Simulation summary

triclinic Mg2Hg4Se3Te3 in P1, No. 1, neutral Hg vacancy (site 3 of 4), vs. pure elements, 36 atoms/cell by HSE06 (remark: doubtful: it includes the strain energy of another functional's geometry) => formation enthalpy 2.6 eV
orthorhombic ordered Sc3.5Ga1.5N in Cmmm, No. 65, neutral Ga interstitial, vs. pure elements, 24 atoms/cell by PBEsol => formation enthalpy 1.1 eV
monoclinic La4CoSnBi in P21/m, No. 11, neutral Sn vacancy, vs. pure elements, 28 atoms/cell by r2SCAN+rVV10 => formation enthalpy 3.3 eV
tetragonal MgLa2Cu2 in P4/mbm, No. 127, neutral Cu-on-Mg antisite defect, vs. pure elements, 30 atoms/cell by BEEF-vdW (remark: doubtful: it includes the strain energy of another functional's geometry) => formation enthalpy 0.3 eV
trigonal ordered VW0.5Mo0.5Te4 in P3m1, No. 156, neutral vanadium vacancy (site 1 of 2), vs. pure elements, 48 atoms/cell by r2SCAN+rVV10 (remark: doubtful) => formation enthalpy 2.8 eV
monoclinic Pb7SSe4Te2 in C2/m, No. 12, neutral Te vacancy, vs. pure elements, 42 atoms/cell by MACE-MPA-0 (machine-learned potential) => formation enthalpy 1.5 eV
monoclinic NaLaNiWO6 in P21/m, No. 11, neutral O vacancy (site 4 of 4), vs. pure elements, 40 atoms/cell by BEEF-vdW (remark: doubtful: it includes the strain energy of another functional's geometry) => formation enthalpy 4.1 eV
tetragonal YbRu2Si2 in I4/mmm, No. 139, neutral Ru vacancy, vs. pure elements, 25 atoms/cell by r2SCAN (remark: doubtful) => formation enthalpy 2.4 eV
Au6AgSn in P-6m2, neutral Ag interstitial, 24-atom cell, from the pure elements by rev-vdW-DF2 (remark: doubtful: it includes the strain energy of another functional's geometry) => formation enthalpy 2.4 eV
cubic Mg6NiO8 in Fm-3m, No. 225, neutral Ni-on-Mg antisite defect, vs. pure elements, 30 atoms/cell by r2SCAN+rVV10 => formation enthalpy 3.6 eV
monoclinic Hf2TiGeO8 in P2, No. 3, neutral Ti interstitial, vs. pure elements, 36 atoms/cell by PBEsol => formation enthalpy 0.7 eV
Ca4Mg3H14 in P31m, neutral Ca vacancy (site 2 of 2), 63-atom cell, from the pure elements by PBEsol => formation enthalpy 6.4 eV
orthorhombic Ni8Sn2Sb in Immm, No. 71, neutral Sn vacancy, vs. pure elements, 33 atoms/cell by PBEsol => formation enthalpy 3.5 eV
rhombohedral Ca2Pd3Au in R-3m, No. 166, neutral Ca-on-Au antisite defect, vs. pure elements, 24 atoms/cell by rMS-RPBEl => formation enthalpy 1.8 eV
monoclinic In5AlP5As in Cm, No. 8, neutral O interstitial, vs. pure elements, 36 atoms/cell by LDA => formation enthalpy -2.6 eV
Pd7Cu3 in C2/m, neutral O interstitial, 30-atom cell, Pd-rich by HSE06 (remark: doubtful: it includes the strain energy of another functional's geometry) => formation enthalpy 1.4 eV
ZnV2O6 in Amm2, neutral He interstitial, 36-atom cell, from the pure elements by HSE06 (remark: doubtful: it includes the strain energy of another functional's geometry) => formation enthalpy 0.1 eV
triclinic ordered Sn0.125Ge0.3125Si0.5625 in P1, No. 1, neutral Si vacancy (site 2 of 9), vs. pure elements, 32 atoms/cell by SCAN+rVV10 (remark: doubtful: it includes the strain energy of another functional's geometry) => formation enthalpy 2.1 eV
orthorhombic PbCdSn2Se4 in Pmmm, No. 47, neutral Sn vacancy, vs. pure elements, 32 atoms/cell by HSE06 (remark: doubtful: it includes the strain energy of another functional's geometry) => formation enthalpy 0.9 eV
tetragonal Pt8Sb in I4/mmm, No. 139, neutral Sb-on-Pt antisite defect (next to 11 Pt and 1 Sb), Sb-rich case, periodic cell with 27 atoms by optB88-vdW (remark: doubtful: it includes the strain energy of another functional's geometry) => formation enthalpy 0.9 eV
monoclinic ordered In0.5Ga0.5P0.25As0.75 in Pm, No. 6, neutral F interstitial, vs. pure elements, 32 atoms/cell by LDA (remark: doubtful: it includes the strain energy of another functional's geometry) => formation enthalpy -2.4 eV
tetragonal Mg4GaSn3 in P4/mmm, No. 123, neutral Sn vacancy (site 2 of 2), vs. pure elements, 32 atoms/cell by r2SCAN (remark: doubtful) => formation enthalpy 0.2 eV
tetragonal Sr2MgIr4Ge3 in P-4m2, No. 115, neutral C interstitial, vs. pure elements, 30 atoms/cell by optB88-vdW (remark: doubtful: it includes the strain energy of another functional's geometry) => formation enthalpy 2.0 eV
trigonal Ru3P2 in P-3m1, No. 164, neutral Ru-on-P antisite defect, P-rich case, periodic cell with 30 atoms by TPSS (remark: doubtful: it includes the strain energy of another functional's geometry) => formation enthalpy 4.6 eV